compound	functional	remark	hopping rate per path in the easiest direction at 25 °C [s⁻¹]	hopping rate per path in the easiest direction at 100 °C [s⁻¹]	hopping rate per path in the easiest direction at 250 °C [s⁻¹]	hopping rate per path in the easiest direction at 400 °C [s⁻¹]
a single Al adatom on Al(111) with Ga in a quarter of its top layer	transition-state theory on PBEsol with r2SCAN+rVV10's prefactor	not checked against measurements; the added element's arrangement is assumed; only a scale, as the barrier is under 3 kT	3.5e+11	5.4e+11	8.8e+11	1.2e+12
one Mo atom adsorbed on two Co monolayers grown pseudomorphically on Rh(111)	transition-state theory on PBEsol	not checked against measurements; a lower route may have been missed; it's partly embedded in the top layer; functionals disagree on its spin; the added element's arrangement is assumed	19	3500	1.4e+06	3.8e+07
adsorbed Ta monomer on compressively strained Cu(111) (3%, biaxial)	transition-state theory on r2SCAN+rVV10	not checked against measurements; only a scale, as the barrier is under 3 kT	3.6e+11	4.8e+11	6.5e+11	7.7e+11